First-principles data

otherwise H-covered Si0.75Ge0.25(001)-2×1, strained to the lattice of Si (−1.0%), reaction SiH2Cl2(g) → SiH2Cl* + Cl* (dissociative adsorption) at the two atoms of one dimer (bare Si and bare Si), 2.36 nm² cell
functional: ωB97M-V//r2SCAN+rVV10
remark: r2SCAN+rVV10 missed its lab check on barriers; one random arrangement of the alloy
E_a (relative to the adsorbed state): 0.12 eV
E_TS relative to separated reactants: -0.41 eV
activation energy for the back reaction: 2.09 eV
maximum uphill energy along the reaction pathway, from any state to any later one: 0.12 eV

Cu in Fm-3m, (100) cleavage through a layer of substitutional Sn on Cu sites, 3.92 Sn atoms/nm² (1 per 4 primitive surface cells), charge-neutral supercell, cleaved between atomic layers 1.79 Å apart
functional: PBEsol on rescaled r2SCAN geometries
remark: the same calculation in r2SCAN missed its lab check
segregation energy per Sn atom from the bulk to the relaxed fracture surface (negative for an embrittler): -1.43 eV
relative change in relaxed cleavage energy compared with the pristine crystal: -24.8 %

pair of neutral Na and In atoms in vacuum, energies in the center-of-mass system, collision at zero impact parameter, lowest state found
functional: scalar-relativistic MP2
remark: not checked against measurements
distance of closest approach at 1 eV: 2.186 Å
distance of closest approach at 3 eV: 1.918 Å
distance of closest approach at 10 eV: 1.560 Å
distance of closest approach at 30 eV: 1.268 Å
distance of closest approach at 100 eV: 0.993 Å
distance of closest approach at 300 eV: 0.742 Å

ClF3 adsorbed on hydroxylated anatase TiO2(001), with 4.7 terminal OH per nm², coverage 0.78 per nm², intact
functional: r2SCAN+rVV10
remark: not checked against measurements; partly dissociated, with a bond stretched by over 18%; the real surface's reconstruction is left out
adsorption energy E_ads (negative = exothermic): -1.12 eV

β-SiC, Fe-on-Si substitution, zero net charge
functional: HSE06 (partly with r2SCAN force constants) + T-matrix
remark: not checked against measurements; from a small supercell, whose images affect the defect strongly
phonon-scattering resonance frequency f_res: 6.9 THz

the aqueous cleavage of the Si-N bond of Si(NHSiH3)3-NH2 (a cluster model of silicon nitride) by NH2O⁻, 3 further explicit waters, etchant at 1 mol/L, associative path
functional: ωB97M-V/SMD//B3LYP-D4
remark: this method missed its lab check
ΔG(INT3, adduct) vs. separated reactants at 25 °C: 34.8 kJ mol⁻¹
Gibbs free energy of the fourth transition state (Si-N bond cleavage) relative to the separated reactants at 25 °C: 35.3 kJ mol⁻¹
free energy of the product complex with respect to the isolated reactants at 25 °C: -34.2 kJ mol⁻¹

product complex of the gas-phase protolysis CoCp2 + N2H4 → Co(NH2NH)Cp + CpH, spin-1/2 state
functional: ωB97M-V//ωB97X-D3(BJ)
remark: not checked against measurements
relative enthalpy ΔH at 298 K (isolated reactants taken as zero): 73.9 kJ mol⁻¹

gas-phase reaction RuCp2 + HF → RuCpF + CpH
functional: transition-state theory on PBE0-D3(BJ)
remark: not checked against measurements; the saddle lies below the separated products; the barrier from the reactants' complex may be much higher
log10 of the effective first-order rate constant in s⁻¹ for 100 Pa of coreactant at 200 °C: -18.1
log10 of the effective first-order rate constant in s⁻¹ for 100 Pa of coreactant at 300 °C: -13.2
log10 of the effective first-order rate constant in s⁻¹ for 100 Pa of coreactant at 400 °C: -9.8

reaction RuO(Cp)* → Ru(Cp)* + O* on Ru(0001)
functional: rev-vdW-DF2
remark: this method puts whole depositions too far uphill
reaction energy at infinite separation of the adsorbed species: -0.66 eV

c-In2O3, Ca-on-In substitution, charge 0, spin 1/2, on the In site with 6 O at a mean 2.18 Å, about C1 symmetry, nucleus: In with 5 O at 2.08 to 2.21 Å, 2.53 Å from the atom with the most spin
functional: HSE06
remark: a lower, rearranged state exists; the isotropic part lacks core polarization
principal ¹¹⁵In hyperfine coupling constant of smallest magnitude: -225 MHz
¹¹⁵In A-tensor principal component (middle in magnitude): -228 MHz
¹¹⁵In HFC tensor principal value of greatest magnitude: -235 MHz

Cu substituting for Al at the coincidence interface of RuAl(110) with Ti-terminated TiN(111), substituting on the most compressed Al site, one solute atom per 1.64 nm², matched at 13:21 surface cells, rotated by 11.3°, TiN strained by 1.7% and -1.2%
functional: r2SCAN
remark: not checked against measurements; an idealized interface, with no sites tried inside the TiN
ΔE_seg from a substitutional site in bulk RuAl (negative = attractive): -0.14 eV

AlMe3 adsorbed on hydroxylated monoclinic HfO2(-111), with 2.3 terminal OH, 2.3 bridging OH and 2.3 H2O per nm², adsorbed without dissociation, 0.76/nm²
functional: rev-vdW-DF2//r2SCAN+rVV10
remark: not checked against measurements; counts from the monomer, though the vapour can be largely dimers; a bond of the surface opens
adsorption energy E_ads (negative = exothermic): -1.32 eV